Relaxed structures from a DFT study of a Si dangling bond (backed by three Si) near the interface of SiO2 on Si(001) (model 3)

They can include metastable forms and reference structures, such as a clean host or a free molecule. Learned potentials proposed many of the starting structures, and made any amorphous part.

A reaction's end (H7O70Si133, net moment 1 μB), relaxed in r2SCAN:
210
Lattice="10.8886 0 0 0 10.8886 0 0.5359 0.1607 30.0152" pbc="T T T"
O 2.813 8.182 0.128
O 8.323 2.697 0.218
Si 4.399 4.117 0.64
Si 1.665 7.098 0.624
Si 3.921 9.302 0.638
Si 1.283 1.254 0.718
Si 7.25 1.57 0.781
Si 9.45 3.74 0.834
Si 9.221 9.17 0.897
Si 7.564 7.491 1.017
Si 2.83 5.418 1.855
Si 2.837 0.027 1.969
Si 8.369 5.501 1.962
Si 0.14 8.202 2.027
Si 5.566 8.233 1.965
Si 5.681 2.781 2.05
Si 8.298 10.896 2.15
Si 0.068 2.605 2.171
Si 4.23 1.394 3.324
Si 1.504 4.082 3.321
Si 4.229 6.77 3.277
Si 6.998 4.174 3.393
Si 9.724 6.79 3.396
Si 1.49 9.575 3.382
Si 6.848 9.576 3.433
Si 9.649 1.296 3.551
Si 2.864 2.739 4.687
Si 0.184 5.424 4.738
Si 5.572 5.475 4.722
Si 2.875 8.157 4.653
Si 8.285 8.168 4.681
Si 5.53 0.061 4.768
Si 8.301 2.762 4.765
Si 0.155 10.852 4.829
Si 1.514 1.383 6.098
Si 6.923 1.407 6.109
Si 4.218 4.097 6.072
Si 9.692 4.087 6.109
Si 1.532 6.816 6.069
Si 6.941 6.832 6.084
Si 4.188 9.528 6.073
Si 9.634 9.493 6.111
Si 2.872 5.46 7.446
Si 8.306 5.451 7.43
Si 0.138 8.146 7.434
Si 5.57 8.192 7.438
Si 2.846 10.89 7.445
Si 8.291 10.905 7.445
Si 0.146 2.721 7.468
Si 5.569 2.755 7.455
Si 4.206 1.379 8.787
Si 9.656 1.364 8.828
Si 1.513 4.086 8.808
Si 6.95 4.101 8.811
Si 4.226 6.825 8.821
Si 9.673 6.792 8.797
Si 1.476 9.527 8.799
Si 6.918 9.556 8.808
Si 8.291 8.158 10.12
Si 2.874 2.731 10.171
Si 8.292 2.735 10.191
Si 11.029 5.427 10.157
Si 5.599 5.46 10.175
Si 2.843 8.187 10.174
Si 5.55 10.934 10.156
Si 11.018 10.878 10.177
Si 1.516 1.357 11.519
Si 6.879 1.401 11.547
Si 4.247 4.093 11.539
Si 9.678 4.09 11.547
Si 1.502 6.775 11.518
Si 6.964 6.819 11.535
Si 9.624 9.498 11.496
Si 4.191 9.591 11.524
Si 10.958 8.088 12.832
Si 5.578 8.224 12.819
Si 8.213 10.844 12.813
Si 11.057 2.709 12.866
Si 2.906 5.452 12.894
Si 8.322 5.455 12.923
Si 5.563 2.776 12.988
Si 2.849 10.926 12.95
Si 9.594 1.314 14.075
Si 1.427 9.436 14.13
Si 1.561 4.056 14.233
Si 4.276 6.894 14.209
Si 6.968 4.16 14.348
Si 9.662 6.793 14.335
Si 6.885 9.526 14.26
Si 4.2 1.413 14.385
Si 10.879 10.749 15.391
Si 8.373 2.676 15.541
Si 2.807 8.176 15.527
Si 11.099 5.39 15.598
Si 8.26 8.194 15.649
Si 5.759 5.757 15.655
Si 5.579 10.904 15.681
Si 3.042 2.973 15.766
O 1.064 0.882 16.1
Si 10.106 3.646 16.792
Si 7.261 1.15 16.935
Si 4.21 4.631 16.873
Si 1.784 6.563 16.9
Si 3.997 9.633 16.893
Si 9.399 9.758 16.916
Si 0.816 2.003 17.243
O 2.332 2.603 17.261
Si 6.907 7.128 17.26
O 3.009 5.612 17.439
O 8.343 10.908 17.451
H 3.093 10.563 17.628
O 6.74 1.989 18.24
O 5.003 4.008 18.154
H 9.707 4.022 18.162
O 1.063 7.204 18.217
O 9.982 8.995 18.252
Si 5.37 8.531 18.383
O 11.184 1.197 18.55
Si 6.296 3.4 18.895
O 7.543 4.447 18.927
O 9.544 6.433 18.968
Si 10.604 7.67 18.963
Si 7.967 6.016 19.139
O 5.984 9.806 19.249
O 4.757 7.508 19.529
Si 10.892 1.215 20.133
O 5.821 3.116 20.4
O 9.301 1.153 20.496
O 11.025 8.106 20.467
O 0.632 2.585 20.684
O 7.697 6.309 20.735
Si 5.632 10.389 20.724
O 4.642 0.775 20.754
O 0.673 10.757 20.759
O 3.226 2.939 21.021
Si 4.541 7.656 21.131
Si 4.691 2.323 21.232
O 1.56 4.951 21.386
Si 10.907 9.419 21.402
O 7.009 10.882 21.39
O 3.013 7.253 21.477
O 4.898 9.188 21.544
Si 8.571 0.234 21.626
Si 1.751 3.331 21.566
O 9.325 9.69 21.654
O 5.487 6.666 21.985
Si 6.98 6.089 22.175
Si 2.302 6.059 22.3
O 6.955 4.532 22.649
O 5.182 2.491 22.772
O 0.753 9.154 22.811
O 8.734 0.954 23.06
O 1.485 2.829 23.077
O 3.445 5.223 23.093
O 1.32 6.673 23.423
O 7.677 6.937 23.377
Si 6.172 3.47 23.603
H 1.946 3.246 23.813
Si 0.64 8.033 23.963
O 9.995 7.703 24.274
Si 8.076 1.188 24.506
O 7.176 2.534 24.46
Si 3.884 5.104 24.63
O 5.297 4.332 24.665
Si 8.556 7.179 24.707
O 7.19 10.764 24.924
O 2.7 4.209 25.302
O 4.018 6.565 25.298
O 1.326 8.57 25.307
O 9.303 1.422 25.535
O 8.699 5.763 25.516
O 7.934 8.311 25.708
O 5.422 8.812 25.735
Si 6.872 9.528 25.931
H 2.766 10.572 25.892
O 0.73 2.687 26.221
Si 4.514 7.635 26.408
Si 2.102 9.394 26.46
Si 2.028 3.565 26.624
Si 10.13 2.197 26.677
O 9.299 3.567 27.022
Si 8.981 5.15 26.984
O 3.225 8.365 27.062
O 3.145 2.622 27.305
O 5.387 4.077 27.404
O 6.945 10.152 27.435
O 5.375 6.777 27.495
O 1.653 4.789 27.601
O 1.042 9.889 27.585
O 10.188 6.002 27.681
O 5.368 1.401 27.756
O 10.312 1.129 27.888
O 7.631 5.459 27.873
Si 4.585 2.787 28.015
Si 6.002 5.409 28.09
Si 6.159 0.196 28.515
Si 0.587 5.513 28.575
Si 10.987 10.718 28.608
H 7.954 6.839 28.651
H 8.554 8.344 28.784
O 7.925 7.69 29.167
O 9.879 9.683 29.242
O 1.352 6.723 29.316
O 5.104 10.149 29.303
O 7.222 0.898 29.498
O 4.399 3.135 29.583
O 10.902 4.412 29.591
H 2.34 2.315 29.7
O 5.775 5.354 29.692
O 0.915 0.302 29.91

A reaction's end (H7O70Si133, net moment 1 μB), relaxed in r2SCAN:
210
Lattice="10.8886 0 0 0 10.8886 0 0.5359 0.1607 30.0152" pbc="T T T"
O 2.782 8.189 0.106
O 8.345 2.657 0.21
Si 4.421 4.113 0.633
Si 1.658 7.082 0.601
Si 7.87 7.299 0.628
Si 3.864 9.331 0.607
Si 1.317 1.303 0.745
Si 7.251 1.548 0.754
Si 9.493 3.682 0.812
Si 9.286 9.151 0.775
H 6.454 7.422 1.493
Si 2.81 5.396 1.842
Si 8.429 5.444 1.912
Si 2.834 0.04 1.982
Si 5.694 2.773 2.048
Si 0.154 8.212 2.007
Si 5.319 8.325 2.137
Si 8.288 10.832 2.087
Si 0.047 2.564 2.203
Si 4.239 1.393 3.327
Si 1.478 4.072 3.32
Si 6.991 4.189 3.372
Si 4.109 6.742 3.352
Si 9.711 6.799 3.358
Si 1.48 9.579 3.386
Si 6.838 9.572 3.431
Si 9.598 1.25 3.538
Si 2.851 2.734 4.689
Si 0.149 5.428 4.728
Si 5.548 5.467 4.721
Si 8.266 8.143 4.682
Si 2.807 8.153 4.715
Si 5.524 0.049 4.777
Si 8.275 2.75 4.756
Si 0.124 10.842 4.83
Si 1.49 1.377 6.094
Si 6.899 1.407 6.119
Si 4.197 4.092 6.079
Si 9.667 4.077 6.099
Si 1.469 6.808 6.105
Si 6.912 6.82 6.088
Si 4.17 9.522 6.085
Si 9.607 9.483 6.112
Si 8.281 5.439 7.432
Si 5.548 8.185 7.45
Si 2.821 10.886 7.45
Si 5.541 2.75 7.468
Si 11.015 2.718 7.467
Si 2.845 5.453 7.454
Si 10.977 8.14 7.464
Si 8.269 10.9 7.45
Si 4.179 1.373 8.796
Si 9.639 1.359 8.83
Si 1.491 4.078 8.815
Si 6.926 4.094 8.819
Si 4.202 6.818 8.828
Si 9.634 6.778 8.816
Si 1.451 9.522 8.806
Si 6.897 9.552 8.816
Si 8.262 8.152 10.135
Si 2.852 2.725 10.181
Si 8.273 2.729 10.195
Si 11.007 5.42 10.165
Si 5.577 5.454 10.182
Si 2.821 8.182 10.179
Si 5.527 10.929 10.162
Si 10.998 10.875 10.185
Si 1.496 1.352 11.528
Si 4.227 4.087 11.546
Si 1.481 6.77 11.523
Si 6.939 6.814 11.546
Si 9.604 9.493 11.501
Si 4.17 9.585 11.53
Si 6.859 1.396 11.55
Si 9.658 4.083 11.555
Si 10.941 8.084 12.836
Si 5.558 8.221 12.827
Si 8.194 10.841 12.816
Si 11.039 2.705 12.874
Si 2.889 5.45 12.899
Si 8.304 5.451 12.929
Si 5.548 2.772 12.994
Si 2.832 10.922 12.957
Si 9.577 1.308 14.078
Si 1.412 9.43 14.134
Si 1.546 4.053 14.238
Si 4.262 6.888 14.215
Si 9.647 6.789 14.34
Si 6.869 9.524 14.266
Si 4.187 1.408 14.389
Si 6.953 4.157 14.354
Si 10.868 10.749 15.392
Si 8.362 2.673 15.544
Si 2.797 8.173 15.528
Si 11.085 5.388 15.603
Si 5.75 5.758 15.662
Si 8.251 8.197 15.651
Si 5.564 10.902 15.69
Si 3.035 2.974 15.766
O 1.056 0.89 16.083
Si 10.096 3.642 16.796
Si 7.25 1.149 16.939
Si 4.205 4.629 16.879
Si 1.777 6.56 16.899
Si 3.982 9.628 16.9
Si 9.392 9.76 16.92
Si 0.812 2.002 17.237
O 2.326 2.601 17.258
Si 6.9 7.133 17.262
O 2.999 5.607 17.438
O 8.332 10.907 17.451
H 3.073 10.558 17.627
O 6.737 1.995 18.24
O 4.997 4.007 18.159
H 9.697 4.013 18.166
O 1.063 7.212 18.209
O 9.976 8.996 18.252
Si 5.361 8.531 18.39
O 11.187 1.188 18.539
Si 6.295 3.405 18.899
O 7.538 4.457 18.921
O 9.548 6.431 18.949
Si 10.604 7.672 18.96
Si 7.97 6.024 19.136
O 5.971 9.812 19.245
O 4.761 7.503 19.535
Si 10.912 1.209 20.127
O 5.834 3.12 20.405
O 9.322 1.144 20.488
O 11.032 8.102 20.46
O 0.66 2.578 20.668
O 7.712 6.333 20.727
Si 5.646 10.382 20.733
O 0.7 10.75 20.74
O 4.669 0.776 20.783
O 3.249 2.933 21.036
Si 4.553 7.647 21.141
Si 4.717 2.327 21.253
O 1.581 4.941 21.39
Si 10.94 9.416 21.399
O 7.039 10.855 21.376
O 3.028 7.242 21.487
O 4.914 9.18 21.548
Si 8.596 0.229 21.624
Si 1.769 3.322 21.568
O 9.362 9.693 21.668
O 5.506 6.657 21.985
Si 7.009 6.103 22.176
Si 2.32 6.045 22.314
O 7.006 4.54 22.627
O 5.222 2.51 22.785
O 0.812 9.148 22.79
O 8.745 0.966 23.045
O 1.49 2.812 23.073
O 3.463 5.212 23.103
O 1.328 6.661 23.425
O 7.697 6.957 23.373
Si 6.224 3.495 23.601
H 1.966 3.201 23.814
Si 0.667 8.037 23.951
O 10.011 7.75 24.238
Si 8.099 1.199 24.498
O 7.226 2.561 24.459
Si 3.929 5.104 24.637
O 5.366 4.378 24.654
Si 8.584 7.211 24.703
O 7.187 10.793 24.908
O 2.788 4.164 25.311
O 4.022 6.571 25.294
O 1.355 8.568 25.294
O 9.334 1.397 25.521
O 8.748 5.814 25.518
O 7.963 8.356 25.687
O 5.44 8.809 25.682
H 2.836 10.566 25.785
Si 6.875 9.545 25.902
O 0.784 2.662 26.115
Si 4.544 7.643 26.392
Si 2.161 9.421 26.405
Si 10.186 2.216 26.615
Si 2.04 3.552 26.604
O 9.396 3.592 26.947
Si 8.967 5.155 26.983
O 3.267 8.399 27.043
O 3.089 2.603 27.383
O 5.24 4.154 27.424
O 6.912 10.158 27.414
O 1.603 4.794 27.531
O 5.401 6.807 27.486
O 1.127 9.972 27.524
O 5.359 1.431 27.732
O 10.145 6.003 27.742
O 7.579 5.245 27.779
O 10.387 1.199 27.865
Si 4.557 2.808 28.025
Si 6.017 5.435 28.091
Si 6.135 0.214 28.485
Si 0.569 5.49 28.558
H 8.062 8.162 28.558
Si 11.084 10.793 28.556
O 7.628 7.582 29.196
O 9.98 9.777 29.192
O 1.359 6.688 29.304
O 5.087 10.175 29.302
O 7.204 0.903 29.473
O 4.447 3.089 29.618
O 10.964 4.357 29.591
O 5.772 5.358 29.702
O 1.044 0.367 29.843
H 2.378 2.467 29.835

A reaction's end (H7O70Si133, net moment 1 μB), relaxed in r2SCAN:
210
Lattice="10.8886 0 0 0 10.8886 0 0.5359 0.1607 30.0152" pbc="T T T"
O 2.786 8.218 0.131
O 8.315 2.73 0.225
H 7.439 9.228 0.448
Si 4.404 4.119 0.623
Si 1.637 7.115 0.573
Si 3.902 9.339 0.62
Si 1.282 1.316 0.729
Si 7.236 1.604 0.764
Si 9.43 3.788 0.829
Si 7.398 7.438 0.787
Si 9.091 9.22 0.763
Si 2.811 5.43 1.829
Si 2.818 0.054 1.972
Si 8.308 5.523 1.954
Si 0.071 8.209 1.958
Si 5.528 8.238 1.96
Si 8.29 0.043 2.134
Si 5.667 2.795 2.06
Si 10.921 2.636 2.186
Si 4.227 1.395 3.328
Si 1.49 4.103 3.312
Si 4.203 6.769 3.27
Si 1.445 9.573 3.338
Si 6.985 4.174 3.403
Si 9.697 6.798 3.363
Si 6.856 9.57 3.4
Si 9.635 1.305 3.559
Si 2.839 8.162 4.641
Si 2.855 2.75 4.689
Si 0.157 5.446 4.726
Si 5.555 5.479 4.723
Si 8.279 8.176 4.693
Si 5.534 0.048 4.759
Si 8.283 2.762 4.787
Si 0.146 10.851 4.824
Si 1.506 1.385 6.093
Si 6.909 1.397 6.119
Si 4.207 4.103 6.078
Si 9.682 4.096 6.108
Si 1.509 6.823 6.068
Si 6.926 6.833 6.084
Si 4.174 9.527 6.06
Si 9.628 9.502 6.116
Si 2.857 5.466 7.448
Si 8.295 5.456 7.436
Si 5.555 8.194 7.439
Si 11.015 8.153 7.444
Si 2.841 10.894 7.443
Si 0.139 2.725 7.467
Si 5.556 2.755 7.461
Si 8.283 10.905 7.458
Si 4.196 1.381 8.792
Si 9.65 1.368 8.832
Si 1.504 4.088 8.811
Si 6.942 4.102 8.815
Si 4.216 6.827 8.824
Si 9.664 6.795 8.804
Si 1.472 9.533 8.803
Si 6.906 9.556 8.814
Si 8.282 8.161 10.126
Si 2.867 2.734 10.176
Si 8.287 2.739 10.196
Si 11.022 5.43 10.162
Si 5.591 5.462 10.178
Si 2.837 8.192 10.178
Si 5.542 10.938 10.161
Si 11.014 10.883 10.181
Si 1.512 1.36 11.524
Si 4.242 4.094 11.543
Si 1.497 6.778 11.521
Si 6.958 6.82 11.538
Si 9.619 9.502 11.498
Si 4.187 9.593 11.529
Si 6.874 1.404 11.55
Si 9.674 4.093 11.553
Si 10.954 8.091 12.834
Si 5.577 8.227 12.822
Si 8.21 10.849 12.815
Si 11.054 2.713 12.87
Si 2.904 5.456 12.896
Si 8.318 5.458 12.927
Si 5.561 2.779 12.992
Si 2.846 10.93 12.954
Si 9.592 1.316 14.077
Si 1.425 9.438 14.131
Si 1.561 4.06 14.236
Si 4.279 6.895 14.211
Si 9.66 6.796 14.339
Si 6.884 9.53 14.264
Si 4.2 1.414 14.388
Si 6.967 4.163 14.352
Si 10.881 10.754 15.393
Si 8.375 2.679 15.543
Si 2.81 8.178 15.523
Si 11.098 5.393 15.6
Si 5.764 5.764 15.659
Si 8.262 8.202 15.652
Si 5.578 10.906 15.687
Si 3.048 2.979 15.765
O 1.068 0.892 16.09
Si 10.11 3.647 16.795
Si 7.263 1.155 16.938
Si 4.218 4.635 16.877
Si 1.789 6.566 16.895
Si 3.995 9.632 16.896
Si 9.404 9.764 16.92
Si 0.824 2.007 17.241
O 2.338 2.608 17.257
Si 6.91 7.137 17.262
O 3.012 5.614 17.434
O 8.345 10.913 17.451
H 3.085 10.562 17.622
O 6.746 1.999 18.237
O 5.01 4.013 18.158
H 9.711 4.022 18.164
O 1.074 7.218 18.205
O 9.989 9.002 18.253
Si 5.368 8.532 18.389
O 11.2 1.198 18.547
Si 6.307 3.41 18.897
O 7.552 4.46 18.915
O 9.559 6.438 18.949
Si 10.617 7.677 18.96
Si 7.982 6.027 19.134
O 5.977 9.815 19.242
O 4.764 7.507 19.535
Si 10.925 1.213 20.135
O 5.847 3.127 20.403
O 9.335 1.148 20.495
O 11.048 8.105 20.46
O 0.674 2.58 20.681
O 7.721 6.33 20.725
Si 5.653 10.386 20.73
O 0.711 10.752 20.745
O 4.679 0.783 20.779
O 3.264 2.943 21.041
Si 4.56 7.651 21.143
Si 4.731 2.332 21.253
O 1.59 4.943 21.413
Si 10.95 9.417 21.402
O 7.048 10.855 21.37
O 3.038 7.242 21.496
O 4.918 9.186 21.545
Si 8.604 0.225 21.623
Si 1.784 3.324 21.581
O 9.371 9.69 21.661
O 5.518 6.664 21.984
Si 7.02 6.109 22.176
Si 2.333 6.049 22.332
O 7.013 4.549 22.638
O 5.241 2.509 22.784
O 0.816 9.15 22.797
O 8.748 0.952 23.05
O 1.512 2.803 23.083
O 3.476 5.218 23.122
O 1.344 6.671 23.443
O 7.716 6.972 23.361
Si 6.237 3.494 23.607
H 1.982 3.196 23.826
Si 0.679 8.046 23.966
O 10.025 7.754 24.261
Si 8.106 1.192 24.502
O 7.244 2.562 24.46
O 5.372 4.363 24.665
Si 3.939 5.097 24.657
Si 8.592 7.212 24.703
O 7.186 10.796 24.926
O 2.788 4.166 25.326
O 4.046 6.562 25.318
O 1.372 8.587 25.304
O 9.346 1.376 25.52
O 8.74 5.801 25.496
O 7.962 8.352 25.688
O 5.443 8.82 25.705
H 2.853 10.569 25.841
Si 6.884 9.546 25.918
O 0.802 2.624 26.114
Si 4.561 7.641 26.41
Si 2.173 9.416 26.438
Si 10.201 2.19 26.614
Si 2.046 3.527 26.611
O 9.43 3.576 26.931
Si 8.975 5.134 26.956
O 3.275 8.381 27.064
O 3.098 2.571 27.375
O 5.198 4.171 27.423
O 6.931 10.152 27.438
O 5.442 6.82 27.499
O 1.602 4.746 27.564
O 1.139 9.948 27.566
O 5.39 1.447 27.722
O 7.57 5.158 27.727
O 10.159 5.996 27.686
O 10.388 1.171 27.867
Si 4.558 2.806 28.023
Si 6.031 5.423 28.082
Si 6.154 0.234 28.492
Si 0.566 5.512 28.538
H 7.882 8.123 28.624
Si 11.065 10.761 28.576
O 7.776 7.341 29.179
O 9.96 9.732 29.184
O 1.375 6.72 29.253
O 5.09 10.205 29.302
O 7.213 0.944 29.48
O 4.44 3.08 29.618
O 10.924 4.45 29.626
O 5.782 5.343 29.693
H 2.337 2.438 29.77
O 0.98 0.354 29.888

A reaction's end (H7O70Si133, net moment 1 μB), relaxed in r2SCAN:
210
Lattice="10.8886 0 0 0 10.8886 0 0.5359 0.1607 30.0152" pbc="T T T"
O 2.801 8.193 0.113
O 8.327 2.696 0.201
Si 4.421 4.106 0.633
Si 1.662 7.095 0.6
Si 3.899 9.322 0.625
Si 1.306 1.299 0.738
Si 7.247 1.577 0.764
Si 9.453 3.736 0.824
Si 9.225 9.173 0.838
Si 7.569 7.504 1.005
Si 2.832 5.411 1.83
Si 8.369 5.511 1.935
Si 5.563 8.243 1.929
Si 2.84 0.045 1.976
Si 0.136 8.208 1.997
Si 5.696 2.787 2.058
Si 8.299 10.889 2.118
Si 0.052 2.607 2.186
Si 4.231 6.771 3.248
Si 4.242 1.401 3.326
Si 1.504 4.088 3.31
Si 7.012 4.184 3.387
Si 9.721 6.8 3.37
Si 1.486 9.577 3.365
Si 6.85 9.574 3.406
Si 9.634 1.286 3.544
Si 2.878 8.16 4.634
Si 2.867 2.746 4.68
Si 0.185 5.436 4.721
Si 5.576 5.484 4.706
Si 8.286 8.172 4.667
Si 5.542 0.061 4.758
Si 8.305 2.765 4.762
Si 0.153 10.851 4.819
Si 1.515 1.386 6.085
Si 6.926 1.41 6.104
Si 4.223 4.105 6.06
Si 9.7 4.093 6.097
Si 1.536 6.822 6.055
Si 6.943 6.837 6.072
Si 4.193 9.53 6.058
Si 9.634 9.495 6.102
Si 5.572 2.76 7.446
Si 2.876 5.467 7.436
Si 8.31 5.455 7.418
Si 0.143 8.15 7.424
Si 5.573 8.197 7.428
Si 2.85 10.894 7.432
Si 8.296 10.911 7.439
Si 0.152 2.727 7.458
Si 4.209 1.383 8.776
Si 9.662 1.37 8.819
Si 1.519 4.091 8.798
Si 6.955 4.106 8.801
Si 4.231 6.83 8.812
Si 9.678 6.795 8.786
Si 1.481 9.532 8.789
Si 6.922 9.561 8.798
Si 11.035 5.432 10.148
Si 8.297 8.163 10.109
Si 5.554 10.94 10.146
Si 2.88 2.736 10.161
Si 8.297 2.741 10.182
Si 5.605 5.465 10.165
Si 2.849 8.193 10.164
Si 11.025 10.884 10.168
Si 1.523 1.362 11.509
Si 6.884 1.406 11.538
Si 4.254 4.097 11.529
Si 9.684 4.096 11.538
Si 1.508 6.781 11.509
Si 6.971 6.825 11.524
Si 9.63 9.504 11.485
Si 4.197 9.596 11.515
Si 10.965 8.095 12.822
Si 5.586 8.23 12.808
Si 8.219 10.85 12.802
Si 11.065 2.715 12.856
Si 2.914 5.458 12.883
Si 8.328 5.462 12.913
Si 2.856 10.933 12.941
Si 5.569 2.781 12.98
Si 9.602 1.319 14.063
Si 1.434 9.443 14.12
Si 1.57 4.062 14.223
Si 4.286 6.899 14.198
Si 6.975 4.166 14.337
Si 9.668 6.801 14.325
Si 6.891 9.533 14.251
Si 4.207 1.418 14.378
Si 10.887 10.756 15.381
Si 8.381 2.682 15.527
Si 2.818 8.182 15.513
Si 11.107 5.398 15.584
Si 5.768 5.764 15.647
Si 8.267 8.202 15.64
Si 5.585 10.909 15.675
Si 3.05 2.98 15.758
O 1.069 0.891 16.091
Si 10.112 3.657 16.777
Si 7.27 1.158 16.924
Si 4.221 4.637 16.865
Si 1.795 6.569 16.884
Si 4.003 9.636 16.887
Si 9.407 9.766 16.906
Si 0.821 2.015 17.23
O 2.337 2.612 17.252
Si 6.914 7.137 17.253
O 3.019 5.618 17.426
O 8.351 10.916 17.441
H 3.095 10.566 17.616
O 5.015 4.019 18.149
H 9.711 4.032 18.146
O 6.754 2.002 18.227
O 1.076 7.215 18.196
O 9.992 9.004 18.241
Si 5.375 8.535 18.38
O 11.18 1.216 18.538
Si 6.31 3.411 18.886
O 7.555 4.461 18.92
Si 10.619 7.68 18.947
O 9.56 6.442 18.952
Si 7.982 6.03 19.128
O 5.985 9.815 19.241
O 4.77 7.512 19.531
Si 10.908 1.23 20.125
O 5.842 3.122 20.392
O 11.05 8.114 20.447
O 9.32 1.167 20.506
O 0.657 2.596 20.672
O 7.718 6.332 20.724
Si 5.647 10.392 20.722
O 0.696 10.768 20.733
O 4.663 0.783 20.764
O 3.251 2.951 21.016
Si 4.56 7.658 21.135
Si 4.715 2.334 21.231
O 1.581 4.955 21.396
Si 10.938 9.429 21.381
O 7.033 10.875 21.376
O 3.034 7.254 21.488
O 4.917 9.191 21.543
Si 8.592 0.232 21.622
Si 1.774 3.336 21.562
O 9.356 9.694 21.638
O 5.512 6.67 21.986
Si 7.011 6.104 22.168
Si 2.318 6.063 22.314
O 6.999 4.543 22.628
O 5.211 2.513 22.769
O 0.799 9.17 22.782
O 8.74 0.929 23.067
O 1.51 2.816 23.068
O 3.456 5.23 23.113
O 1.323 6.685 23.422
O 7.709 6.951 23.371
Si 6.211 3.492 23.59
H 1.987 3.206 23.807
Si 0.666 8.064 23.946
O 10.011 7.78 24.255
O 7.209 2.551 24.448
Si 8.085 1.191 24.508
O 5.353 4.368 24.65
Si 3.921 5.102 24.643
Si 8.591 7.211 24.698
O 7.176 10.792 24.956
O 2.773 4.168 25.316
O 4.026 6.563 25.316
O 1.363 8.601 25.284
O 9.31 1.407 25.537
O 8.785 5.806 25.505
O 7.944 8.33 25.703
O 5.425 8.818 25.72
Si 6.87 9.532 25.93
H 2.817 10.591 25.87
O 0.773 2.637 26.123
Si 4.524 7.643 26.413
Si 2.136 9.423 26.44
Si 10.179 2.199 26.635
Si 2.012 3.558 26.602
O 9.412 3.596 26.971
Si 8.958 5.143 26.97
O 3.24 8.386 27.058
O 3.064 2.627 27.397
O 5.223 4.14 27.397
O 1.517 4.813 27.489
O 5.392 6.815 27.511
O 6.927 10.112 27.468
O 1.077 9.928 27.556
O 5.352 1.423 27.703
O 7.556 5.27 27.742
O 10.067 6.046 27.802
O 10.362 1.172 27.877
Si 4.544 2.797 28.019
Si 5.988 5.413 28.073
Si 6.126 0.228 28.496
Si 0.543 5.518 28.568
H 8.672 7.246 28.645
Si 11.042 10.762 28.59
H 7.716 8.489 28.687
O 7.863 7.6 29.073
O 9.932 9.749 29.227
O 1.359 6.708 29.287
O 5.071 10.187 29.29
O 7.192 0.929 29.475
O 4.463 3.076 29.609
O 10.941 4.391 29.599
O 5.78 5.34 29.681
H 2.368 2.428 29.79
O 1.005 0.352 29.867
